Calculated properties

## Mn₂SCl₂ [C2/m, monoclinic], neutral S antisite on the Mn site (SMn), 30-atom supercell
r2SCAN+rVV10 results
average nearest-neighbor outward relaxation at the defect site: 0.175 angstrom
maximum displacement of a host atom from its unrelaxed position: 0.780 angstrom

## (010)-oriented Ga₂PdY₂ surface [C2/m, monoclinic], slab thickness = 6.4 Å
PBEsol results
γ_surf: 1.49 J/m2

## (100)-oriented Al₃Ag surface [P4/nmm, tetragonal], slab thickness = 7.2 Å
HSE06 results
calculated VBM–CBM gap: 0.00 eV

## Al₂Co₃Rh₃ [Pm, monoclinic]
HSEsol results
density of states within about 0.4 eV of the Fermi energy: 0.263 states/eV per atom
spin polarization ratio near the Fermi energy: -15.30 %
largest atomic spin magnetic moment: 2.355 μ_B

## (112̄0)-oriented NiCo₂VSi₅ surface [P3m1, trigonal], slab thickness = 5.6 Å
r2SCAN+rVV10 results
remark: doubtful: the cells may differ in a second way, such as a distortion that only some of them made, so their differences needn't come from the stated change
γ_surf: 2.33 J/m2

## CuNi₈ [I4/mmm, tetragonal]
PET-OMat-S (machine-learned potential) results
E_f: 0.02 eV atom⁻¹

## pyrochlore-type Zr₂La₂O₇, Sc-on-La substitution (ScLa), 1 in every 8 substituted
HSE06 results
calculated maximum bandgap in the neighbourhood of the Fermi energy: 5.577 eV
calculated highest occupied to lowest unoccupied eigenvalue gap: 5.577 eV

## Pd₆TaSc [P4/mmm, tetragonal]
r2SCAN results
density of states within about 0.4 eV of the Fermi energy: 0.459 states/eV per atom